Simulation summary

| crystal | space group | case | functional | remark | result |
|---|---|---|---|---|---|
| cubic RhPtCuAl | F-43m | Mn on the Cu site, 1 in 8 | DFT-r2SCAN | - | N(E) within ~0.4 eV of E_F 0.333 states/eV per atom; degree of spin polarisation around E_F -2.56 %; total magnetic moment per cell 4.838 μB; largest local spin magnetic moment μ_spin 4.028 μB |
| orthorhombic NbRhAs2 | Pnma | Co on the Rh site, 1 in 8 | DFT-PBEsol | - | N(E) within ~0.4 eV of E_F 0.498 states/eV per atom |
| tetragonal Hf2TaSi2 | P4/mbm | (1 0 0) face, 6.8 Å film | rMS-RPBEl | - | N(E) within ~0.2 eV of E_F 0.843 states/eV per atom |
| chalcopyrite-type CuPN2 | - | Co on the P site, 1 in 8 | PET-OMat-S (machine-learned potential) | - | energy of substitution 2.3 eV |
| tetragonal SrSc2In3 | P4/mmm | (1 0 1) face, 13.8 Å film | GAM | - | WF 3.2 eV |
| tetragonal BaSrMg2Bi4 | I4mm | (1 0 0) face, 9.3 Å film | DFT-HSE06 | - | electron affinity χ 3.7 eV |
| tetragonal TaRu2Rh | P4/mmm | neutral Rh-on-Ta antisite, 32-atom cell, from the pure elements | BEEF-vdW | doubtful: it includes the strain energy of another functional's geometry | E_f 1.7 eV |
| tetragonal TiTaWRu | P4mm | - | PET-MAD-S 1.6 (machine-learned potential) | - | E_form -0.4 eV/atom |
| monoclinic MnTe2S6 | C2/m | - | BEEF-vdW | - | theoretical E_LUMO − E_HOMO 0.091 eV |
| tetragonal HfZr12Zn3 | P4/mmm | neutral Hf-on-Zr antisite (site 1 of 5), 32-atom cell | DFT-HSE06 | - | N(E) within ~0.4 eV of E_F 0.786 states/eV per atom |
| CsGaH4 | Pnma | (100) surface, 4.9 Å film | DFT-r2SCAN | - | VBM depth below vacuum 6.5 eV |
| tetragonal HfTiZr6Pd4 | I4mm | - | DFT-r2SCAN | - | N(E) within ~0.4 eV of E_F 0.699 states/eV per atom; mixing energy relative to HfZr3Pd2 and TiZr3Pd2 in the P4mm structure 4.100 meV/atom |